r2SCAN predicts that an O atom (bonded to 2 In and 1 Ga; 2.49 Å from the defect) at an O vacancy with one H 3.0 Å away (charge +1; as H on metal; the missing O was bonded to 2 In and 2 Ga; the metals nearest to the vacant site are In at 2.2 Å, Ga at 2.4 Å, Ga at 2.4 Å, In at 2.8 Å and Ga at 3.4 Å) in a-InGaO (In:Ga = 1:1) (remark: such values missed their lab check; a learned potential made the glass) has a C_Q (e²qQ/h) of ¹⁷O of 5.33 MHz and a quadrupole asymmetry parameter η of 0.49.